Simulation summary

crystal  space group  method  result
RhIr3  I4/mmm  DFT (r2SCAN)  electric field gradient Vzz at Rh -0.14 ×10²¹ V/m²; ηQ(Rh) 0.00
CaLa2SnN  P4/mmm  r²SCAN+rVV10  electric field gradient Vzz at Ca -6.68 ×10²¹ V/m²; ηQ(Ca) 0.00; magnitude of e²qQ/h at the Ca site 6.59 MHz; position of the highest-frequency peak in the calcium NQR spectrum 1.41 MHz; electric field gradient Vzz at La -27.1 ×10²¹ V/m²; ηQ(La) 0.02